First-principles data

Q: What does PET-OMAD-S (machine-learned potential) give for a substitutional Cd impurity at the Ga site (CdGa) (10-fold site) in Ga4PdSc in P2_1/m (1/16 substitution)?
A: The substitution energy is 0.42 eV.

Task: estimate the r²SCAN+rVV10 result for a substitutional As impurity at the Al site (AsAl) in titanium aluminium carbide 312 in P6_3/mmc (1/8 substitution).
Answer: substitution energy -0.91 eV